First-principles data

| formula | symmetry | functional | ΔE(VB1–VB2) [eV] |
|---|---|---|---|
| C2H9ClFeN3O3S | P-1 | r²SCAN+rVV10 | 0.20 |
| BiCl | C2/m | r²SCAN+rVV10 | 0.17 |
| Cs4P2Se9 | C2/c | r²SCAN+rVV10 | 0.00 |
| NaY(PO4)F | C2/m | DFT-r2SCAN | 0.00 |
| Cs2SnTe4 | Pnma | r²SCAN+rVV10 | 0.00 |
| Y2CBr2 | R-3m | r²SCAN+rVV10 | 0.00 |
| PbTiWO6 | P-31c | DFT-r2SCAN | 1.14 |
| In2Se3 | Imm2 | r²SCAN+rVV10 | 0.72 |
| Rb2SiSe4 | C2/m | r²SCAN+rVV10 | 0.05 |
| C22H28N2O4 | P-1 | r²SCAN+rVV10 | 0.00 |
| layered Li2Ti3O7 | - | DFT-r2SCAN | 0.00 |
| C20H24N6NiO4 | P-1 | r²SCAN+rVV10 | 0.46 |
| Tl2PtS2 | Pbam | DFT-r2SCAN | 0.89 |
| C8H10N16O5 | C2/c | r²SCAN+rVV10 | 0.00 |
| Ba2PCl | R-3m | r²SCAN+rVV10 | 0.00 |
| Rb3BAs2 | C2/c | r²SCAN+rVV10 | 0.00 |
| CdCN2 | R-3m | DFT-r2SCAN | 0.00 |
| YCuOS | P2_1 | DFT-r2SCAN | 0.00 |
| Tl3PmEr2Se6 | C2/m | r²SCAN+rVV10 | 1.01 |
| β-MgCl2 | - | r²SCAN+rVV10 | 0.22 |
| InGaThCl6 | P-31c | r²SCAN+rVV10 | 0.00 |
| C15H18F2O4 | P21 | r²SCAN+rVV10 | 0.00 |
| NaNbSe2 | P63/mmc | DFT-r2SCAN | 0.52 |
| Cs2K2NaReO6 | C2/m | DFT-r2SCAN | 0.00 |